r²SCAN predicts that RuZn2Si (space group P6_3/mmc, No. 194) (remark: doubtful) has a density of states within about 0.2 eV of the Fermi energy of 0.368 states/eV per atom. r²SCAN-L gives the (11-20) surface of CsBrF6 (caesium hexafluorobromate) (space group R-3m, No. 166) (slab thickness = 14.4 Å) an E_vac − E_CBM of 4.35 eV. r²SCAN-L gives a neutral Si-on-Ge antisite defect in Ti3Ni3Ge2Si (space group P-62m, No. 189) (calculated in a cell of 27 atoms) a density of states within about 0.4 eV of the Fermi energy of 0.705 states/eV per atom. r²SCAN gives a Nb-for-Mg substitution in wurtzite magnesium telluride (space group P6_3mc, No. 186) (substitution level 1/24) a unit-cell parameter a of 4.588 angstrom, a lattice parameter c of 7.432 angstrom, a mean dopant-site bond length (CN = 4) of 2.833 angstrom and a ΔV/V (per-atom volumes) of 0.166 %. r²SCAN predicts that an ordered TiTa0.5Nb1.5(100) slab (space group P-1, No. 2) (slab thickness = 10.4 Å) has a surface formation energy of 2.45 J m-2. GGA-PBEsol gives Ca3InN3 (space group Cmcm, No. 63) an E_f of -0.68 eV/atom. evGW@r²SCAN gives GeAsF5 (space group P1, No. 1) a calculated band gap E_g of 7.60 eV. r²SCAN predicts that Sr4RhPt (space group C2/c, No. 15) has an E_f of -0.46 eV/atom. MS-B86bl gives a neutral Mo-on-Ta antisite defect in Zr2Ta2MoC5 (space group C2/m, No. 12) (relative to the pure elements, supercell of 30 atoms) (remark: doubtful: it includes the strain energy of another functional's geometry) a formation enthalpy of 1.51 eV. GGA-PBEsol gives a BaCuSeF(100) slab (space group P4/nmm, No. 129) (slab thickness = 8.3 Å) an E_vac − E_CBM of 1.91 eV. N12 gives ZnCdHg6S4Te2Se2 (space group Cm, No. 8) a volume per atom of 28.0 A^3/atom. HSE predicts that a neutral missing N atom (next to 4 Hf and 2 Nb) in HfNbN2 (space group Pbcm, No. 57) (relative to the pure elements, supercell of 32 atoms) (remark: doubtful: it includes the strain energy of another functional's geometry) has a formation enthalpy of 3.17 eV. r²SCAN gives Pt2AuZn7 (space group P3m1) a unit-cell parameter a of 4.285 angstrom, a lattice parameter c of 10.23 angstrom, a density of 10.67 g/cm^3, a mean NN distance of 2.532 angstrom and a minimum interatomic distance of 2.474 angstrom. r²SCAN gives an InAlAsSb(100) slab (space group Pmn2_1, No. 31) (slab thickness = 6.5 Å) an E_vac − E_CBM of 4.27 eV. r²SCAN predicts that a neutral Mg-on-Ge antisite defect in Mg2Rh3Ge2 (space group R-3m, No. 166) (calculated in a cell of 28 atoms) has an average outward relaxation of the first-neighbor shell around the defect of 0.047 angstrom and a maximum host-atom displacement Δr_max of 0.102 angstrom. r²SCAN+SOC predicts that the (100) surface of Au3Cu7 (space group C2/m) (6.6 Å film) (remark: doubtful) has an electron work function of 4.68 eV. mBEEF gives a Ga-for-Pt substitution in CrPtPd6 (space group P4/mmm, No. 123) (substitution level 1/4) (remark: doubtful) a total spin magnetic moment of the cell of 9.749 μ_B. r²SCAN gives the (11-20) surface of corundum-type Ti2O3 (space group R-3c) (5.0 Å film) a mean NN distance of 1.922 angstrom, a film thickness measured between the outermost atomic centers of 4.203 angstrom and a minimum interatomic distance of 1.839 angstrom. HSE predicts that a MnPtGe(11-20) slab (space group P-6m2, No. 187) (slab thickness = 4.2 Å) has an electron work function of 4.39 eV. r²SCAN+D3(BJ) gives a nanosheet of GeSSe (space group Pmm2, No. 25) (2L) (remark: doubtful) an E_vac − E_CBM of 4.01 eV. r²SCAN predicts that a neutral Te vacancy (3-fold site) in Rb2Te5 (space group C2/m) (28-atom cell) has an average outward relaxation of the first-neighbor shell around the defect of -0.117 angstrom and a maximum host-atom displacement Δr_max of 0.500 angstrom. mBEEF gives a neutral Ta interstitial in Ta2AlC (space group R3m, No. 160) (calculated in a cell of 28 atoms) a density of states within about 0.4 eV of the Fermi energy of 0.353 states/eV per atom. r²SCAN+SOC gives InAu2Sb (space group R-3m, No. 166) a density of states within about 0.2 eV of the Fermi energy of 0.433 states/eV per atom and a ⟨v_F⟩ of 10.76 10⁵ m/s. HSE gives an Au3Ag2In(001) slab (space group P2/m, No. 10) (slab thickness = 12.8 Å) (remark: doubtful: it includes the strain energy of another functional's geometry) a surface formation energy of 0.73 J m-2. HSE gives a Mn-for-Fe substitution in Zr3Fe (space group Cmcm, No. 63) (substitution level 1/6) a substitution energy of 0.79 eV. GGA-PBEsol predicts that an AuAlS2(001) slab (space group C2/c, No. 15) (slab thickness = 8.8 Å) has a valence band maximum below the vacuum level of 5.68 eV. HSE06+D3(BJ) predicts that a neutral Nb-on-W antisite (site 1 of 2) in NbWS4 (space group R3m) (36-atom cell, from the pure elements) (remark: doubtful: it includes the strain energy of another functional's geometry) has a formation enthalpy of -0.99 eV. r²SCAN predicts that a Sc2SbSe(11-20) slab (space group P-6m2, No. 187) (slab thickness = 3.9 Å) has a mean NN distance of 2.689 angstrom, a film thickness measured between the outermost atomic centers of 2.986 angstrom and a minimum interatomic distance of 2.638 angstrom. revTPSS gives a RhAsS(010) slab (space group Pca2_1, No. 29) (slab thickness = 17.3 Å) a valence band maximum below the vacuum level of 4.89 eV. GGA-PBEsol gives a Ba2AuCuAs2(11-20) slab (space group P-6m2, No. 187) (slab thickness = 8.8 Å) an E_vac − E_CBM of 2.80 eV. mBEEF predicts that CuSO4 (copper sulphate) (space group P-42c, No. 112) has a density of states within about 0.4 eV of the Fermi energy of 0.153 states/eV per atom, a DOS spin polarization near E_F of -62.84 % and a maximum atom-resolved spin moment of 0.732 μ_B. Experiment gives CuSO4 (Pnma) an ordered moment of 0.83 μB (for Cu, 4.2 K). r²SCAN+rVV10 gives Cd substituting for Nb in rhombohedral KNbO3 (space group R3m) (1 in 7) a total spin magnetic moment of the cell of 3 μ_B and a maximum atom-resolved spin moment of 0.618 μ_B.